Computed values

Calculations on an N atom (in C4H12N2Sn, which has no bond to the surface; bonded to 2 C and Sn; one of 2 alike) of reacted Sn(NMe2)4 (split into C7H21N3Sn (with CH3 from the slab, with no bond to the surface) and C2H6N (on Si)) on α-cristobalite SiO2(101) slab with 4.9 Si-bound CH3 per nm² of surface (coverage 0.61 × 10¹⁴ cm⁻²) with r2SCAN ΔSCF on r2SCAN+rVV10 geometries (remark: not checked against measurements; other products may be lower) yield a core-level N 1s binding-energy shift (relative to N bonded to 2 C and Sn in gaseous Sn(NMe2)4) of -1.38 eV, an initial-state part of the N 1s shift (relative to N bonded to 2 C and Sn in gaseous Sn(NMe2)4) of -0.76 eV and a final-state (screening) part of the N 1s shift (relative to N bonded to 2 C and Sn in gaseous Sn(NMe2)4) of -0.62 eV.

Calculations on an N atom (bonded to 2 Ru and Al of the surface) of reacted NF3 (split into N (on Al and Ru) and 3 × F (on Al and Ru)) on clean (110)-oriented RuAl surface (coverage 1.00 × 10¹⁴ cm⁻²) with RPBE ΔSCF on r2SCAN+rVV10 geometries (remark: not checked against measurements; other products may be lower) yield a core-level N 1s binding-energy shift (relative to N bonded to 3 F in gaseous NF3, after adding the adsorbate-free surface's work function) of -12.25 eV.

With PBEsol ΔSCF on r2SCAN+rVV10 geometries, we obtain for an N atom (in C6H23HfN6Ti; bonded to 2 H, Hf and Ti) of the adsorbed product of the step Hf-N-H* + Ti(NMe2)4 → Hf-N-Ti(NMe2)3* + HNMe2 (earlier: HfCl4 binds at N-H and loses Cl as HCl, then NH3 replaces the grafted group's Cl with NH2, releasing HCl (three times)) on NH2- and NH-covered beta-phase Si3N4(0001) (6.0 and 6.0 per nm², respectively) (coverage 0.67 × 10¹⁴ cm⁻²) (remark: not checked against measurements; the product may have lower forms) a core-level N 1s binding-energy shift (relative to N bonded to 3 H in gaseous NH3) of -4.40 eV.

With r2SCAN ΔSCF on r2SCAN+rVV10 geometries, we obtain for an N atom (bonded to 2 C and Si; one of 2 alike) of intact adsorbed SiMe2(NMe2)2 on p(2×2)-O/Ir(111) (0.25 ML, fcc hollow) (coverage 0.98 × 10¹⁴ cm⁻²) (remark: not checked against measurements) a core-level N 1s binding-energy shift (relative to N bonded to 2 C and Si in gaseous SiMe2(NMe2)2, after adding the adsorbate-free surface's work function) of 0.28 eV, an initial-state part of the N 1s shift (relative to N bonded to 2 C and Si in gaseous SiMe2(NMe2)2, after adding the adsorbate-free surface's work function) of 2.61 eV and a final-state (screening) part of the N 1s shift (relative to N bonded to 2 C and Si in gaseous SiMe2(NMe2)2, after adding the adsorbate-free surface's work function) of -2.33 eV.

Calculations on an N atom (in C9H17HfN2; bonded to 2 C and Hf; one of 2 alike) of the adsorbed product of the step Si-H* + HfCp(NMe2)3 → Si-Hf(C5H5)(NMe2)2* + HNMe2 on Si(100)-(2×1), with one H on each dimer atom (coverage 0.85 per nm²) with PBEsol ΔSCF on r2SCAN+rVV10 geometries (remark: not checked against measurements; the product may have lower forms) yield a core-level N 1s binding-energy shift (relative to N bonded to 2 C and Hf in gaseous HfCp(NMe2)3) of -0.25 eV.

Calculations on an N atom (bonded to 2 C and Si, and to Ru of the surface; one of 3 alike) of intact adsorbed SiH(NMe2)3 on bare Ru(0001) surface (coverage 0.99 × 10¹⁴ cm⁻²) with PBEsol ΔSCF on r2SCAN+rVV10 geometries (remark: not checked against measurements; at best metastable, as a reacted form is lower) yield a core-level N 1s binding-energy shift (relative to N bonded to 2 C and Si in gaseous SiH(NMe2)3, after adding the adsorbate-free surface's work function) of 1.03 eV.

With HSE06 ΔSCF on r2SCAN geometries, we obtain for Mo at the Al position in AlN (aluminium nitride) (charge +3, atom: N with 1 Mo at 1.87 Å and 3 Al at 2.02 Å, 1.9 Å from the defect) (remark: such values missed their lab check) a core-level N 1s binding-energy shift (relative to the perfect crystal) of 2.94 eV.

With RPBE ΔSCF on r2SCAN+rVV10 geometries, we obtain for an N atom (in C2CoNO3; bonded to O and Co) of reacted Co(CO)3(NO) (split into C2CoNO3 (on Co and Si) and CO (on Co)) on bare CoSi2(111), ending in a Si-Co-Si trilayer (coverage 0.91 per nm²) (remark: not checked against measurements; other products may be lower) a core-level N 1s binding-energy shift (relative to N bonded to O and Co in gaseous Co(CO)3(NO), after adding the adsorbate-free surface's work function) of -2.87 eV.

With HSE06 ΔSCF on r2SCAN+rVV10 geometries, we obtain for an N atom (bonded to N and O) of intact adsorbed N2O on hydroxylated monoclinic HfO2(-111), with 2.3 terminal OH and 2.3 bridging OH per nm² (coverage 0.76 per nm²) (remark: not checked against measurements; less sure, as electrons probably drifted into a level that the hole pulls down) a core-level N 1s binding-energy shift (relative to N bonded to N and O in gaseous N2O) of -1.44 eV.

With r2SCAN ΔSCF, we obtain for N on O's site next to a vacancy of O in HfSiO4 (space group I41/amd) (charge +1, atom: N with 1 Si at 1.63 Å and 2 Hf at 2.15 Å, part of the defect) (remark: such values missed their lab check) a core-level N 1s binding-energy shift (relative to N on O's site at charge -1) of 1.25 eV, an initial-state part of the N 1s shift (relative to N on O's site at charge -1) of 1.28 eV and a final-state (screening) part of the N 1s shift (relative to N on O's site at charge -1) of -0.03 eV.

With HSE06 ΔSCF on r2SCAN+rVV10 geometries, we obtain for an N atom (bonded to 2 C and Hf) of intact adsorbed Hf(NEtMe)4 on clean α-Al2O3(0001) (coverage 0.73 × 10¹⁴ cm⁻²) (remark: not checked against measurements) a core-level N 1s binding-energy shift (relative to N bonded to 2 C and Hf in gaseous Hf(NEtMe)4) of -0.23 eV.

With HSE06 ΔSCF on r2SCAN geometries, we obtain for Al at the Si position in Si2N2O (disilicon dinitride oxide) (space group Cmc21) (charge -1, atom: N with 2 Si at 1.68 Å and 1 Al at 1.83 Å, 1.8 Å from the defect) (remark: such values missed their lab check) a core-level N 1s binding-energy shift (relative to the perfect crystal) of -1.61 eV.

With r2SCAN ΔSCF on HSE06 geometries, we obtain for an N atom (bonded to 1 Si at 1.84 Å, 1 Al at 1.91 Å and 2 Ga at 1.98 to 2.06 Å; 5.1 Å from the defect's centre; 0.7 Å into the Al0.25Ga0.75N from the interface at the N face (000-1) of Al0.25Ga0.75N) at an N vacancy (charge +2; spin moment 1 μB; 1.8 Å into the amorphous Si3N4 from the interface at the N face (000-1) of Al0.25Ga0.75N) in a stack of polar-oriented Al0.25Ga0.75N with Si3N4 overlayers (remark: atoms' shifts narrowly missed their lab check; one small model of the interface; the mean of any spin-split line; not converged with the cell's size) a core-level N 1s binding-energy shift (relative to the mean line inside the Al0.25Ga0.75N without the defect) of 1.24 eV.

Calculations on N on O's site next to W on Hf's site in HfZrO4 (space group Pc) (polar orthorhombic phase, Hf and Zr in alternate (001) planes, charge +1, on the O site with 2 Hf at 2.04 to 2.13 Å and 1 Zr at 2.17 Å, atom: N with 1 W at 1.76 Å, 1 Hf at 2.30 Å and 1 Zr at 2.34 Å, part of the defect) with HSE06 ΔSCF on r2SCAN geometries (remark: such values missed their lab check) yield a core-level N 1s binding-energy shift (relative to N on O's site at charge -1) of 1.79 eV.

Calculations on a pair made of the Ga vacancy and S at the N position in GaN (gallium mononitride) (charge -2, atom: N with 3 Ga at 1.85 Å, 2.1 Å from the defect) with r2SCAN ΔSCF (remark: such values missed their lab check) yield a core-level N 1s binding-energy shift (relative to the perfect crystal) of -2.21 eV, an initial-state part of the N 1s shift (relative to the perfect crystal) of -2.24 eV and a final-state (screening) part of the N 1s shift (relative to the perfect crystal) of 0.03 eV.

With PBEsol ΔSCF on r2SCAN+rVV10 geometries, we obtain for an N atom (in C11H24HfN3; bonded to 2 C and Hf; N-C 1.44 to 1.45 Å, N-Hf 2.04 Å) of reacted HfCp(NMe2)3 (turned into C11H24HfN3 (with H from the slab, on O)) on hydroxylated monoclinic ZrO2 (-111) facet with 4.5 μ-OH groups per nm² (coverage 0.75 × 10¹⁴ cm⁻²) (remark: not checked against measurements; other products may be lower) a core-level N 1s binding-energy shift (relative to N bonded to 2 C and Hf in gaseous HfCp(NMe2)3) of -0.29 eV.